formula  space group  measured  theory  result
CoSb2O6  P42/mnm  -  r²SCAN+U+rVV10  density 6.55 g/cm³; energy above competing phases -135 meV/atom
MnP-type NiSi  Pnma  density 5.93 g/cm³  PBE  density 5.90 g/cm³; energy above competing phases -42 meV/atom; cohesive energy 5.16 eV/atom; states at Fermi level 0.27 per eV per atom
InSn<sub>4</sub>  P6/mmm, no. 191  -  r2SCAN  magnetic moment 0.0 μB/atom
silver selenide (Ag<sub>2</sub>Se)  P2<sub>1</sub>2<sub>1</sub>2<sub>1</sub>, no. 19  -  r²SCAN+rVV10  magnetic moment 0.0 μB/atom
Ba3Sn8  P-3m1  -  LDA  formation energy -0.4 eV/atom
Al2SiCN2  R3m  -  HSE06  calculated band gap 2.7 eV
Rb<sub>2</sub>Mn<sub>2</sub>Pd<sub>3</sub>Br<sub>12</sub>  P2<sub>1</sub>/m, no. 11  -  r²SCAN+U+rVV10  largest atomic moment 4.52 μB; magnetisation 0.00 T; lead of parallel spins over the best other order -10 meV per magnetic atom
Ba2AuScO4  P4/mmm  -  HSE06  calculated band gap 3.0 eV